According to r2SCAN meta-GGA, Ga2AlN3 (I-4m2) (-2.25% biaxial strain in the (110) plane, other dimensions held) has a mean distance to the nearest neighbour of 1.892 Å, a shortest distance from Al to its first shell of neighbours of 1.866 Å and a longest distance from Al to its first shell of neighbours of 1.866 Å.

At the r2SCAN meta-GGA level, Mo3W5 (No. 119) (in the Nb3W5 lattice) shows a mean distance to the nearest neighbour of 2.779 Å and a mean distance from the Mo site to its 8 nearest neighbours of 2.779 Å.

At the r2SCAN meta-GGA level, C15 TiCo2 (Fd-3m) (+1.8% shear strain between [001] and [110]) shows a mean distance to the nearest neighbour of 2.445 Å, a shortest distance from Co to its first shell of neighbours of 2.311 Å and a longest distance from Co to its first shell of neighbours of 2.341 Å.

At the r2SCAN meta-GGA level, SnSi3O8 (No. 47) (in the GeSi3O8 lattice) shows a mean distance to the nearest neighbour of 1.753 Å and a mean distance from the Sn site to its 6 nearest neighbours of 1.923 Å.

At the GGA-PBEsol level, TiAu2Al (No. 225) (in the TiAu2In lattice) shows a mean distance to the nearest neighbour of 2.841 Å and a mean distance from the Al site to its 8 nearest neighbours of 2.841 Å.

According to r2SCAN meta-GGA, columbite-type SnO2 ([010], [100] shear strain component = +5.4%) has a mean distance to the nearest neighbour of 2.027 Å, a shortest distance from Sn to its first shell of neighbours of 2.015 Å and a longest distance from Sn to its first shell of neighbours of 2.156 Å.

At the r2SCAN meta-GGA level, kesterite Cu2ZnSnSe4 (No. 82) ([110], [001] shear strain component = +3%) shows a mean distance to the nearest neighbour of 2.436 Å, a shortest distance from Cu to its first shell of neighbours of 2.407 Å and a longest distance from Cu to its first shell of neighbours of 2.421 Å.

At the HSE06 hybrid DFT level, GeSiO4 (No. 82) (in the SnSiO4 lattice) shows a mean distance to the nearest neighbour of 1.642 Å and a mean distance from the Ge site to its 4 nearest neighbours of 1.735 Å.